Computed values

Task: estimate the PBEsol result for a (001)-cut slab of La8PdSn2 intermetallic (about 13 Å thick, orientation given in the ordered crystal's axes, with cerium in place of the outermost lanthanum).
Answer: net magnetic moment μ 0.12 μ_B/atom

Task: estimate the v2-sregTM result for a (11-20)-oriented surface of CoPtNiAl intermetallic (R3m, rhombohedral) (8.1 Å thick layer).
Answer: electronic density of states near the Fermi level (within about 0.2 eV) 0.836 states/eV per atom, spin polarization near the Fermi level -57.24 % and maximum spin magnetic moment on a single atom 1.682 μ_B

Q: What does PBEsol give for a neutral Al-on-Y antisite in Y2Cu4GaAl3 (P-4m2) (30-atom cell)?
A: The electronic density of states near the Fermi level (within about 0.4 eV) is 0.442 states/eV per atom.

Q: What does GAM give for ordered Zr0.5Ti0.5As (P6_3mc, hexagonal)?
A: The calculated E_gap is 0.00 eV.

Task: estimate the PBEsol result for a (110)-oriented surface of Sc3MnNi2 intermetallic (P4/mmm, tetragonal) (6.6 Å thick layer).
Answer: work function 3.62 eV

Task: estimate the SevenNet-0+D3(BJ) (machine-learned potential) result for TiRb2Cl4Br2 (I4/mmm, tetragonal).
Answer: mean atomic volume 28.9 Å³ per atom

Task: estimate the HSE06 result for a (001)-oriented surface of Co8Al intermetallic (I4/mmm, tetragonal) (5.2 Å thick layer) (remark: doubtful: the cells may be in different spin or electronic states, so their differences needn't come from the stated change).
Answer: net magnetic moment μ 1.59 μ_B/atom

Task: estimate the r²SCAN result for HgCu2GeSe2Te2(110) (Fmm2, orthorhombic) (8.9 Å thick layer) (remark: doubtful: the gap is so narrow that the bands may be crossed or inverted).
Answer: calculated E_gap 0.07 eV

Task: estimate the HSE06 result for a neutral V_Mg center (next to 2 In and 10 Mg) in Mg14InBi intermetallic (P-6m2, hexagonal) (48-atom supercell) (remark: doubtful).
Answer: electronic density of states near the Fermi level (within about 0.4 eV) 0.340 states/eV per atom

Task: estimate the LDA result for a freestanding sheet of AlOCl.
Answer: ionization energy 8.25 eV

Task: estimate the SG4 result for a (010)-oriented surface of YAu6Al intermetallic (C2/m, monoclinic) (10.8 Å thick layer).
Answer: calculated E_gap 0.00 eV

Q: What does r²SCAN give for the (11-20) surface of FePt3Ni3 (R3m) (4.0 Å film)?
A: The electronic density of states near the Fermi level (within about 0.2 eV) is 0.813 states/eV per atom, the spin polarization near the Fermi level is -61.55 % and the maximum spin magnetic moment on a single atom is 3.263 μ_B.